{"compound": "MgPtO3", "space_group": "R3c", "system": "conduction-band electrons", "method": "r2SCAN+SOC", "remark": "The undoped crystal's own electrons and holes change the coefficient by 10 μV/K or more up to 10¹⁸ per cm³ at 900 K, and the second set's often at heavier doping and lower temperature too. Those values hang on the gap, and on giving electrons and holes the same relaxation time. r2SCAN usually makes a gap too narrow. HSE06 gives these bands a gap of 2.71 eV", "S at carrier concentration 1e+18 cm⁻³ and T = 900 K [uV/K]": -822, "S at carrier concentration 1e+19 cm⁻³ and T = 900 K [uV/K]": -635, "S at carrier concentration 1e+20 cm⁻³ and T = 900 K [uV/K]": -437, "S at carrier concentration 1e+21 cm⁻³ and T = 900 K [uV/K]": -240}
{"compound": "In2Te2S", "space_group": "I41md", "system": "holes", "method": "HSE06+SOC", "S at carrier concentration 1e+18 cm⁻³ and T = 900 K [uV/K]": 691, "S at carrier concentration 1e+19 cm⁻³ and T = 900 K [uV/K]": 493, "S at carrier concentration 1e+20 cm⁻³ and T = 900 K [uV/K]": 301, "S at carrier concentration 1e+21 cm⁻³ and T = 900 K [uV/K]": 120}
{"compound": "MgCd2Te3", "space_group": "Cc", "system": "conduction-band electrons", "method": "r2SCAN+SOC", "S at carrier concentration 1e+18 cm⁻³ and T = 900 K [uV/K]": -392, "S at carrier concentration 1e+19 cm⁻³ and T = 900 K [uV/K]": -204, "S at carrier concentration 1e+20 cm⁻³ and T = 900 K [uV/K]": -76}
{"compound": "Ga4Se3S", "space_group": "P63mc", "system": "electrons", "method": "HSE06+SOC", "S at carrier concentration 1e+18 cm⁻³ and T = 900 K [uV/K]": -668, "S at carrier concentration 1e+19 cm⁻³ and T = 900 K [uV/K]": -470, "S at carrier concentration 1e+20 cm⁻³ and T = 900 K [uV/K]": -277, "S at carrier concentration 1e+21 cm⁻³ and T = 900 K [uV/K]": -116}
{"compound": "Zr2Pd2AlSb", "space_group": "I-42d", "system": "conduction-band electrons", "method": "HSE06+SOC", "S at carrier concentration 1e+18 cm⁻³ and T = 900 K [uV/K]": -346, "S at carrier concentration 1e+19 cm⁻³ and T = 900 K [uV/K]": -450, "S at carrier concentration 1e+20 cm⁻³ and T = 900 K [uV/K]": -288, "S at carrier concentration 1e+21 cm⁻³ and T = 900 K [uV/K]": -116}
{"compound": "ThCuPO", "space_group": "P4/nmm", "system": "holes", "method": "r2SCAN+SOC", "remark": "The undoped crystal's own electrons and holes change the coefficient by 10 μV/K or more up to 10²⁰ per cm³ at 300 K, up to 10²⁰ at 600 K and up to 10²⁰ at 900 K, and the second set's often at heavier doping and lower temperature too. Those values hang on the overlap, and on giving electrons and holes the same relaxation time. r2SCAN can close a real gap", "S at carrier concentration 1e+18 cm⁻³ and T = 900 K [uV/K]": 3, "S at carrier concentration 1e+19 cm⁻³ and T = 900 K [uV/K]": 7, "S at carrier concentration 1e+20 cm⁻³ and T = 900 K [uV/K]": 37, "S at carrier concentration 1e+21 cm⁻³ and T = 900 K [uV/K]": 61}
{"compound": "orthorhombic HgO", "system": "conduction-band electrons", "method": "r2SCAN+SOC", "S at carrier concentration 1e+18 cm⁻³ and T = 900 K [uV/K]": -702, "S at carrier concentration 1e+19 cm⁻³ and T = 900 K [uV/K]": -506, "S at carrier concentration 1e+20 cm⁻³ and T = 900 K [uV/K]": -308, "S at carrier concentration 1e+21 cm⁻³ and T = 900 K [uV/K]": -110}
{"compound": "Mg6TiO8", "space_group": "Fm-3m", "system": "conduction-band electrons", "method": "r2SCAN+SOC", "S at carrier concentration 1e+18 cm⁻³ and T = 900 K [uV/K]": -874, "S at carrier concentration 1e+19 cm⁻³ and T = 900 K [uV/K]": -676, "S at carrier concentration 1e+20 cm⁻³ and T = 900 K [uV/K]": -478, "S at carrier concentration 1e+21 cm⁻³ and T = 900 K [uV/K]": -278}
{"compound": "Mg2ZnMoO6", "space_group": "R3", "system": "holes", "method": "r2SCAN+SOC", "S at carrier concentration 1e+18 cm⁻³ and T = 900 K [uV/K]": 804, "S at carrier concentration 1e+19 cm⁻³ and T = 900 K [uV/K]": 606, "S at carrier concentration 1e+20 cm⁻³ and T = 900 K [uV/K]": 407, "S at carrier concentration 1e+21 cm⁻³ and T = 900 K [uV/K]": 211}
{"compound": "Cd2SnSiAs4", "space_group": "I-4", "system": "conduction-band electrons", "method": "HSE06+SOC", "S at carrier concentration 1e+18 cm⁻³ and T = 900 K [uV/K]": -301, "S at carrier concentration 1e+19 cm⁻³ and T = 900 K [uV/K]": -136}
{"compound": "InSe3", "space_group": "P1", "system": "electrons", "method": "r2SCAN+SOC", "remark": "The undoped crystal's own electrons and holes change the coefficient by 10 μV/K or more up to 10¹⁸ per cm³ at 900 K, and the second set's often at heavier doping and lower temperature too. Those values hang on the gap, and on giving electrons and holes the same relaxation time. r2SCAN usually makes a gap too narrow. HSE06 gives these bands a gap of 1.37 eV", "S at carrier concentration 1e+18 cm⁻³ and T = 900 K [uV/K]": -488, "S at carrier concentration 1e+19 cm⁻³ and T = 900 K [uV/K]": -390, "S at carrier concentration 1e+20 cm⁻³ and T = 900 K [uV/K]": -208, "S at carrier concentration 1e+21 cm⁻³ and T = 900 K [uV/K]": -63}
{"compound": "clinocervantite (SbO2)", "system": "holes", "method": "r2SCAN+SOC", "S at carrier concentration 1e+18 cm⁻³ and T = 900 K [uV/K]": 779, "S at carrier concentration 1e+19 cm⁻³ and T = 900 K [uV/K]": 580, "S at carrier concentration 1e+20 cm⁻³ and T = 900 K [uV/K]": 383, "S at carrier concentration 1e+21 cm⁻³ and T = 900 K [uV/K]": 191}